{"formula": "low-density amorphous InGaZnO4 (4.75 g/cm³)", "case": "O atom (bonded to 2 In and 2 Zn; 2.46 Å from the defect) at an O vacancy holding two H (charge 0; as two H on metals; the missing O was bonded to 1 In and 3 Zn; nearest metals Zn at 1.9 Å, In at 2.0 Å, Zn at 2.1 Å, Zn at 2.9 Å and Zn at 3.1 Å)", "xc": "LAK on r2SCAN geometries", "remark": "such values missed their lab check; a learned potential made the glass", "¹⁷O QCC (C_Q) [MHz]": -2.10}
{"formula": "wurtzite GaN with Sr on 8.33% of the cation sites and Ge on 8.33% of the cation sites", "case": "stress-free, one quasi-random Ga40Sr4Ge4N48 cell, single domain", "xc": "r2SCAN", "remark": "the same calculation in r2SCAN+rVV10 missed its lab check", "piezoelectric tensor component d33 [pm/V]": 3.1, "piezoelectric tensor component d31 [pm/V]": -1.4, "piezoelectric tensor component d15 [pm/V]": -4.0, "d33,f of a substrate-clamped film along the c axis [pm/V]": 2.21}
{"formula": "CoO", "sg": "R3m", "xc": "RPBE//rev-vdW-DF2", "remark": "has imaginary modes; open d shells are described poorly without a U; only collinear orders in a small cell were searched", "net magnetic moment per f.u. [Bohr magnetons]": 0.00, "maximum local magnetic moment [Bohr magnetons]": 2.23, "measured": "CoO (NaCl type, Fm-3m): ordered moment 3.8 μB (for Co, extrapolated to 0 K)"}
{"formula": "bare wurtzite ZnO(10-10)", "case": "ordered monolayer of the phosphonic acid C8H19O3P (R-PO(OH)2 → RPO3H* + H*, R = octyl, H* on a surface anion), surface density 3.98 molecules per nm², 2 in each cell", "xc": "BEEF-vdW on rev-vdW-DF2 geometries", "remark": "this kind of calculation missed its lab check; such changes were mostly too negative; a proton has passed between the heads, so the equation gives their average form", "vacuum level shift ΔE_vac on coating, excluding band bending [eV]": -0.15}
{"formula": "bare Cu(111) surface", "case": "reaction SiMe(NMe2)3 → SiMe(NMe2)2* + NMe2* (SiMe(NMe2)3 = tris(dimethylamino)(methyl)silane), surface cell area 0.88 nm²", "xc": "optB88-vdW//r2SCAN+rVV10", "remark": "not checked against measurements", "annealed-surface reaction energy, separated reactants to adsorbed products [eV]": -0.24}
{"formula": "hydroxylated monoclinic ZrO2(-111), with 4.5 bridging OH per nm²", "case": "reaction O-H* + (O)2Zr(C5H5)(NMe2)* → (O)3Zr(C5H5)* + HNMe2 (later ligand exchange; following O-H* + ZrCp(NMe2)3 → O-Zr(C5H5)(NMe2)2* + HNMe2 and then O-H* + O-Zr(C5H5)(NMe2)2* → (O)2Zr(C5H5)(NMe2)* + HNMe2; the grafted Zr is bonded to three O of the surface), 1.33 nm² cell", "xc": "r2SCAN+rVV10", "remark": "this method missed its lab check on barriers", "forward activation energy [eV]": 1.09, "reverse reaction barrier relative to the adsorbed product state [eV]": 0.70, "energetic span δE, max(E_j − E_i) with state j after state i, desorption included [eV]": 1.47}
{"formula": "gas-phase reaction CuCp(NH3) → CuCp + NH3", "xc": "ωB97M(2)//PBE0-D3(BJ)", "remark": "this method missed its lab check", "bond dissociation enthalpy (BDE) at 298 K [kJ/mol]": 159.6}
{"formula": "ZnO (wurtzite), Mg content 66.7% of cation sites", "case": "zero pressure, one Mg32Zn16O48 SQS", "xc": "r2SCAN+rVV10", "Mg effective coordination number": 4.0, "mean bond length around Mg [Å]": 1.965, "Zn effective coordination number": 4.0, "mean bond length around Zn [Å]": 1.976, "O effective coordination number": 4.0, "mean bond length around O [Å]": 1.969}
{"formula": "hexagonal BN", "case": "Si_i", "xc": "HSE06", "remark": "a lower state may be missing; a charge may not be stable; the host's gap may be too narrow; this method missed its lab check", "triple acceptor level (2-/3-) above E_v [eV]": 5.44, "triple acceptor level (2-/3-) below E_c [eV]": 0.07}
{"formula": "the Σ19 (532)[-111] symmetric tilt grain boundary in bcc Nb", "xc": "PBEsol", "remark": "the same calculation in r2SCAN missed its lab check; may depend on the cell's size", "grain boundary formation energy [J m-2]": 0.879}
{"formula": "baddeleyite-type HfO2", "case": "Sn_Hf, charge state 0, defect concentration 1×10²⁰ cm⁻³, orientational average", "xc": "PBEsol (partly with r2SCAN force constants) + T-matrix and Boltzmann transport", "remark": "the same calculation in r2SCAN missed its lab check; the host's anharmonic force constants fit less well than usual", "lattice contribution to the thermal conductivity at 200 K [W/(m K)]": 20.3, "lattice contribution to the thermal conductivity at 400 K [W/(m K)]": 9.21, "lattice contribution to the thermal conductivity at 600 K [W/(m K)]": 6.18}
{"formula": "free-standing defect-free H-phase MoS2 monolayer with one Ti adatom, at 4% biaxial tensile strain", "case": "at its final position after adsorption", "xc": "r2SCAN+rVV10", "remark": "the spin state depends on the k-mesh", "Hirshfeld-partitioned spin magnetization on Ti [Bohr magnetons]": 1.85, "total magnetisation [Bohr magnetons]": 4}
{"formula": "MoBr on the Si-terminated (110) surface of Mo5Si3", "xc": "rev-vdW-DF2", "nearest surface Si distance from adsorbate Mo [Å]": 2.36, "shortest bond from adsorbate Mo to surface Mo [Å]": 2.81, "nearest surface Mo distance from adsorbate Br [Å]": 2.65, "adsorbate Mo–Br bond length [Å]": 2.68}
{"formula": "Mo", "sg": "Im-3m", "case": "N hopping between interstitial positions", "xc": "PBEsol on rescaled r2SCAN geometries", "remark": "the same calculation in r2SCAN missed its lab check on diffusivities", "migration barrier for 3D diffusion without ZPE correction [eV]": 0.87, "E_m for 3D diffusion (incl. r2SCAN ZPE) [eV]": 0.85}
{"formula": "a-SiO2 slab with 4.1 surface OH per nm²", "case": "reaction [C2H3O2]* + Mo(CO)6 → [C2H3O2]Mo(CO)5* + CO at a full inhibitor layer of acetic acid (bound by AcOH + OH* → C2H3O2* + H2O; 3.4 per nm²), in-plane cell area 1.45 nm², pressure of the gas 10 Pa", "xc": "transition-state theory on optB88-vdW//r2SCAN+rVV10", "remark": "not checked against measurements; one patch of a glass that a learned potential made; the slab has a lower form; with estimated vibrations", "Arrhenius desorption energy E_des of the gaseous product, T = 250 °C [eV]": 0.17, "lg(k_des/s⁻¹) for gaseous product desorption, T = 250 °C": 11.9}
{"formula": "dissociative ionization of gaseous InF3(C2H4) by electron impact to give InF3 + C2H4⁺ + 2 e⁻", "xc": "B2GP-PLYP-D3(BJ)//ωB97X-D3(BJ)", "remark": "not checked against measurements", "thermodynamic energy threshold E_thr at 0 K [eV]": 11.07}
{"formula": "single Rh atom on freestanding monolayer 1H-MoS2 with an O_S substitutional defect in the upper face", "xc": "RPBE on r2SCAN+rVV10 geometries", "remark": "not checked against measurements", "penetration barrier from above, relative to the landing site [eV]": 3.66, "through-sheet diffusion barrier from below, starting at the landing site [eV]": 4.08}
{"formula": "CH3⁻ + I dissociation channel of electron attachment to an isolated CH3I molecule", "xc": "B2GP-PLYP-D3(BJ)//ωB97X-D3(BJ)", "remark": "not checked against measurements", "thermodynamic energy threshold E_thr at 0 K [eV]": 2.33}
{"formula": "2×1-reconstructed clean Si(001)", "case": "reaction AsH3(g) → AsH2* + H* (dissociative adsorption) at neighbouring atoms of two dimers in one row (bare Si and bare Si), 2.36 nm² supercell", "xc": "transition-state theory on HSE06-D3(BJ)//r2SCAN+rVV10", "remark": "r2SCAN+rVV10 missed its lab check on barriers; a state with two lone dangling bonds may have a lower, spin-polarized form", "log10 of the rate constant in s⁻¹ from the adsorbed state at 400 °C": 10.6, "log10 of the rate constant in s⁻¹ from the adsorbed state at 600 °C": 11.0, "log10 of the rate constant in s⁻¹ from the adsorbed state at 800 °C": 11.3, "log10 of the rate constant in s⁻¹ from the adsorbed state at 1000 °C": 11.5}
{"formula": "the gas-phase reaction Si(CH3)3(OC(CF3)(CHC(CF3)(O))) → Si(CH2)(CH3)(OC(CF3)(CHC(CF3)(O))) + CH4", "xc": "r2SCAN-D4//PBE0-D3(BJ)", "remark": "not checked against measurements", "ΔH_rxn at 298 K [kJ/mol]": 99.3}
{"formula": "amorphous InGaZnO_x (In/Ga/Zn molar ratio 1/2/1)", "case": "hydroxyl's O at interstitial H (charge -1; with two electrons trapped on metals)", "xc": "HSE06 ΔSCF on r2SCAN geometries", "remark": "a learned potential made the glass; some sites may ionize in a larger cell; most sites include a lasting rearrangement of the glass; most sites are probably less stable than at charge +1", "1σ scatter in ΔE_B(O 1s) over 16 sites [eV]": 0.59}
{"formula": "organosilicate glass (SiCOH) with 25% of its bridges as Si-CH2-Si (Si32C16O48H32 model)", "case": "one NH3 molecule, at one supercell's bottleneck, ringed by 9 Si, 3 C and 6 O atoms and centred 2.07 Å from the nearest atom of the empty host, with a closest H–O contact of 1.94 Å", "xc": "transition-state theory on r2SCAN+rVV10", "remark": "not checked against measurements; the glass is a bond-switching model; uncertain by an order of magnitude or more; a real film may be far more permeable", "log10 of that cell's dilute-gas permeability in mol/(m s Pa) at 200 °C": -18.7, "log10 of that cell's dilute-gas permeability in mol/(m s Pa) at 400 °C": -17.4}
{"formula": "anatase TiO2 with 6 Ge for Ti in 8 formula units", "case": "one quasi-random cell, stress-free, space group C2/m", "xc": "PBEsol", "remark": "not checked against measurements", "lowest optical phonon frequency ω(Γ) for the 24-atom cell with no LO-TO correction [cm⁻¹]": 83, "frequency of the highest zone-center optical mode (24 atoms per cell, no LO/TO splitting) [cm⁻¹]": 814}
{"formula": "O-doped Σ5 (210)[001] symmetric tilt grain boundary in fcc Ir", "case": "interstitial solute, 3.03×10¹⁴ atoms/cm²", "xc": "r2SCAN + Landauer transport", "remark": "this method missed its lab check on pure metals' clean boundaries; the solute changed the boundary's structure", "increase in resistance-area product over the clean boundary [fΩ m²]": 0.212, "RA product [fΩ m²]": 0.670, "⟨R⟩, average electron reflection probability [%]": 57.8, "Landauer conductance per unit cross-sectional area [×10¹⁵ S/m²]": 0.8638}